Computed values

amorphous SiCN:H dielectric whose H atomic fraction is 39% (represented by Si36N22C28H54), reaction Si-N + HBr → Si-Br + H-N of one molecule with one Si-N bond, at one 1.76 Å bond chosen for a low-energy saddle point, where the attacked Si has 1 H, 1 N and 2 C neighbours and the leaving N has 3 Si, its other bonds lying at 112° and 128° to this one by rev-vdW-DF2 on r²SCAN+rVV10 geometries (remark: not checked against measurements; the glass is a bond-switching model; the molecule is no longer intact at the start) -> energy of the molecule beside the bond before it reacts (relative to the free gas and the empty glass) -0.56 eV